Simulation summary

Within DFT-r2SCAN, the neutral point defect Va_Al in tetragonal Au4Al (space group I4/m, no. 87) (supercell size: 25 atoms) is found to have a mean density of states in a window of roughly ±0.4 eV centred on EF of 0.270 states/eV per atom.
triclinic Sc6As2Te3Se (space group P-1, no. 2) was studied in r2SCAN+SOC, where its mean density of states in a window of roughly ±0.4 eV centred on EF equals 0.509 states/eV per atom.
Within DFT-r2SCAN, the neutral point defect Va_Mo in tetragonal Ti2MoAl5 (space group P4/mmm, no. 123) (supercell size: 32 atoms) is found to have a mean density of states in a window of roughly ±0.4 eV centred on EF of 0.574 states/eV per atom.
Within v2-sregTM, the neutral point defect Va_Si (site 1 of 4) in triclinic Sn4Si4C5Ge3 (space group P1, no. 1) (supercell size: 32 atoms) is found to have a mean density of states in a window of roughly ±0.4 eV centred on EF of 0.153 states/eV per atom.
Within MS1, the neutral point defect Ca_La in cubic CaLaPt4 (space group F-43m, no. 216) (supercell size: 24 atoms) is found to have a mean density of states in a window of roughly ±0.4 eV centred on EF of 0.595 states/eV per atom.
hexagonal Ba6GaSb2 (space group P-62m, no. 189) was studied in DFT-PBEsol, where its mean density of states in a window of roughly ±0.4 eV centred on EF equals 0.982 states/eV per atom.
The neutral point defect Va_Ni (site 1 of 2) in G-phase Ti6Ni7Al16 (supercell size: 29 atoms) was studied in r2SCAN+rVV10, where its mean density of states in a window of roughly ±0.4 eV centred on EF equals 0.450 states/eV per atom.
Within DFT-r2SCAN, hexagonal Ti4SnC2Se (space group P-6m2, no. 187) is found to have a mean density of states in a window of roughly ±0.4 eV centred on EF of 0.418 states/eV per atom.
Within DFT-HSE06, BaAg2Sn3 (space group P6/mmm) is found to have a mean density of states in a window of roughly ±0.4 eV centred on EF of 0.340 states/eV per atom.
The point defect Ag_Cu in tetragonal ZrCuGeAs (space group P4/nmm, no. 129) (site fraction 1/8) was studied in DFT-r2SCAN, where its mean density of states in a window of roughly ±0.4 eV centred on EF equals 0.164 states/eV per atom.
Within rVV10, the neutral point defect Va_Sn (site 1 of 4) in trigonal Sn4S3SeTe4 (space group P3m1, no. 156) (supercell size: 36 atoms) is found to have a mean density of states in a window of roughly ±0.4 eV centred on EF of 0.398 states/eV per atom.
Hf substituting for Nb in Ta3NbMo4 (space group P4/mmm) (1 in 4) was studied in DFT-r2SCAN, where its mean density of states in a window of roughly ±0.4 eV centred on EF equals 0.774 states/eV per atom.
Au substituting for Pd in NbRh2Pd (space group P4/mmm) (1 in 8) was studied in DFT-PBEsol, where its mean density of states in a window of roughly ±0.4 eV centred on EF equals 0.618 states/eV per atom.
The neutral point defect Va_Ge (5-fold site) in tetragonal Ca2PdCu4Ge3 (space group P-4m2, no. 115) (supercell size: 30 atoms) was studied in vdW-DF2, where its mean density of states in a window of roughly ±0.4 eV centred on EF equals 0.419 states/eV per atom.
Within revTPSS, Y4SiPTeSe (space group P2/m) is found to have a mean density of states in a window of roughly ±0.4 eV centred on EF of 0.267 states/eV per atom.
Cl substituting for S in La2SeS (space group P4/mmm) (1 in 8) was studied in DFT-PBEsol, where its mean density of states in a window of roughly ±0.4 eV centred on EF equals 0.582 states/eV per atom.
Within r2SCAN-L, the neutral point defect Sc_Al (8-fold site) in tetragonal Ca2ScPt4Al3 (space group P-4m2, no. 115) (supercell size: 30 atoms) is found to have a mean density of states in a window of roughly ±0.4 eV centred on EF of 0.538 states/eV per atom.
Hf substituting for Zr in Zr2Ir2NiCuAl2 (space group P-4m2) (12.5% Hf) was studied in HSEsol (remark: doubtful: the cells may differ in a second way, such as a distortion that only some of them made, so their differences needn't come from the stated change), where its mean density of states in a window of roughly ±0.4 eV centred on EF equals 0.463 states/eV per atom.
Within DFT-r2SCAN, orthorhombic Sc5PBi2As2 (space group Imm2, no. 44) is found to have a mean density of states in a window of roughly ±0.4 eV centred on EF of 0.166 states/eV per atom and a ΔE_mix vs. Immm Sc5PBi4 and Immm Sc5PAs4 of 52.72 meV atom⁻¹.
The point defect Ga_Sn (site 4 of 4) in triclinic SrMg2Sn4 (space group P-1, no. 2) (site fraction 1/16) was studied in HSEsol, where its mean density of states in a window of roughly ±0.4 eV centred on EF equals 0.317 states/eV per atom.
monoclinic Mg4Ce2PtNi (space group Pm, no. 6) was studied in DFT-PBEsol (remark: doubtful: the average over energy may be far from the value at the Fermi level itself, and can even change the other way), where its mean density of states in a window of roughly ±0.4 eV centred on EF equals 2.649 states/eV per atom and its spin polarization around the Fermi energy equals 39.74 %.
Within DFT-PBEsol, Ti2CoCu (space group Fm-3m) is found to have a mean density of states in a window of roughly ±0.4 eV centred on EF of 1.183 states/eV per atom.
A neutral Ni vacancy in Hf3Rh3Ni2B (space group P-62m) (27-atom cell) was studied in DFT-HSE06, where its mean density of states in a window of roughly ±0.4 eV centred on EF equals 0.284 states/eV per atom.
The point defect Al_Si (6-fold site) in hexagonal ZrNi6Si4 (space group P-6m2, no. 187) (site fraction 1/12) was studied in DFT-HSE06, where its mean density of states in a window of roughly ±0.4 eV centred on EF equals 0.351 states/eV per atom.
Within DFT-PBEsol, the neutral point defect Va_Ba (next to 6 Au and 6 P) in trigonal Ba3Au2Zn2P4 (space group P-3m1, no. 164) (supercell size: 33 atoms) is found to have a mean density of states in a window of roughly ±0.4 eV centred on EF of 0.142 states/eV per atom.
The point defect Hf_V (site 1 of 2) in trigonal VTaNbC3 (space group P3m1, no. 156) (16.7% Hf doping) was studied in DFT-PBEsol, where its mean density of states in a window of roughly ±0.4 eV centred on EF equals 0.410 states/eV per atom.
monoclinic Ta4IrC2 (space group P21/m, no. 11) was studied in TM, where its mean density of states in a window of roughly ±0.4 eV centred on EF equals 0.481 states/eV per atom.
Within AM05, the point defect Al_Fe (site 1 of 4) in trigonal Fe2Co3 (space group P3m1, no. 156) (25% Al doping) (remark: doubtful) is found to have a mean density of states in a window of roughly ±0.4 eV centred on EF of 1.354 states/eV per atom, a spin polarization around the Fermi energy of -3.42 %, a total spin moment ms of the cell of 5.54 μ_B and a largest single-site spin moment (m_max) of 1.549 μ_B.
Within DFT-r2SCAN, the neutral point defect Sn_Mg in rhombohedral MgSn2 (space group R32, no. 155) (supercell size: 24 atoms) (remark: doubtful) is found to have a mean density of states in a window of roughly ±0.4 eV centred on EF of 0.403 states/eV per atom.
Within DFT-r2SCAN, the neutral point defect Pt_Mg in tetragonal MgPt3 (space group I4/mmm, no. 139) (supercell size: 32 atoms) is found to have a mean density of states in a window of roughly ±0.4 eV centred on EF of 0.744 states/eV per atom.
The point defect Pd_Ni in cubic NiSeS (space group P213, no. 198) (site fraction 1/8) was studied in r2SCAN+rVV10, where its mean density of states in a window of roughly ±0.4 eV centred on EF equals 0.673 states/eV per atom.
Within DFT-PBEsol, the neutral point defect Va_Mo (site 1 of 2) in hexagonal TaNbMo4P6 (space group P-6m2, no. 187) (supercell size: 48 atoms) is found to have a mean density of states in a window of roughly ±0.4 eV centred on EF of 0.415 states/eV per atom.